Simulation summary

short-circuited TiN(111)/ZrO₂(001)/TiN(111) capacitor with a polar Pca2_1 film and Ti-terminated electrodes, 8 cation planes thick, rock-salt TiN strained to fit the film, abrupt single-domain model, polarization counted from cubic fluorite, with 1/2 O removed and 1/2 N added for each outermost cation at its top interface | spin-polarized r2SCAN+rVV10 on geometries relaxed without spin (remark: not checked against measurements) | energy difference between the polarities (polarized up minus down) -0.20 J/m²